First-principles data

HISS run on Sc₄CS₃(100) surface (space group I4/mmm, tetragonal), 5.0 Å thick layer (remark: doubtful: it includes the strain energy of another functional's geometry) finished: γ_surf = 0.67 J/m^2
PBEsol run on Mn3Fe (space group I4/mmm), (100) surface, 8.7 Å film (remark: doubtful: the cells may differ in a second way, such as a distortion that only some of them made, so their differences needn't come from the stated change) finished: workfunction = 4.75 eV
r²SCAN+SOC run on Zn₂YGe₂ (space group Cmcm, orthorhombic) finished: electronic density of states near the Fermi level (within about 0.2 eV) = 0.281 states/eV per atom
r²SCAN+D3(BJ) run on CaNaP(110) surface (space group F4̄3m, cubic), 14.2 Å thick layer finished: CBM depth below vacuum = 2.22 eV
r²SCAN+D3(BJ) run on TiSe5 (space group Cmcm), Bi substituting for Se (3-fold site), 3.33% Bi finished: a-axis lattice constant = 3.546 Å, b = 13.51 Å, lattice parameter c = 12.21 Å, mean dopant-site bond length (CN = 3) = 2.853 Å, relative variation of the volume per atom = 0.818 %
HSE06 run on Si2N2O (space group Cmc21), Sn substituting for Si, 1 in 16 finished: a-axis lattice constant = 8.965 Å, b = 5.547 Å, lattice parameter c = 4.903 Å, mean dopant-site bond length (CN = 4) = 1.965 Å, relative variation of the volume per atom = 2.540 %
LDA run on δ-Pd2Al3 (space group P-3m1), (11-20) surface, 4.2 Å film finished: workfunction = 4.87 eV
HISS run on GaAlS2Se (space group Cm), (010) surface, 9.3 Å film (remark: doubtful: the cells may differ in a second way, such as a distortion that only some of them made, so their differences needn't come from the stated change) finished: CBM depth below vacuum = 3.52 eV